Simulation summary

r2SCAN+rVV10 gives the etch step (*O)3Si(OH) + HF(g) + HF(g) → (*O)2SiF(OH) + *OH + HF(g) (HF breaking the Si-O back bond, with a second HF as the proton's relay) on a-SiO2 surface, OH coverage 4.1 nm⁻² (1.45 nm² cell, Si site starting with 1.60, 1.63, 1.64 and 1.64 Å bonds to O) (remark: one patch of a glass that a learned potential made; one site of one small amorphous model; the surface is metastable, as it has a lower form) a q_Bader(Si, reacting atom) at the TS of 3.33 e and a q_Bader(O, reacting atom) at the TS of -1.58 e.